Calculated properties

SnTiS$_{4}$ (P$\bar{3}$m1, no. 164), (0001) in-plane biaxial strain of +1.6%
functional: LDA
lowest optical phonon at the zone centre (negative if imaginary): 27.87 cm⁻¹

CuPd$_{3}$ (Pmmm, no. 47)
functional: EAM (force field)
lowest optical phonon at the zone centre (negative if imaginary): 88.07 cm⁻¹

Bi$_{2}$TeSe (P3m1, no. 156)
functional: GFN1-xTB (tight binding)
lowest optical phonon at the zone centre (negative if imaginary): 11.67 cm⁻¹

ZnCd$_{3}$S$_{4}$ (P$\bar{4}$3m, no. 215), (001) in-plane biaxial strain of -1%
functional: PBEsol
lowest optical phonon at the zone centre (negative if imaginary): 52.27 cm⁻¹